DFT results

[DFT (r2SCAN)] ZnLi2S2 (P3m1), NSP calculation: volume = 16.5 Å³/atom
[DFT (r2SCAN)] kotulskite (PdTe) (P6_3/mmc): K0 = 105 GPa
[r2SCAN+rVV10] Al8Pd3CoFe4 (I4/mmm): K0 = 150 GPa
[r2SCANh] WIrGaO6 (P4_2nm): volume = 10.5 Å³/atom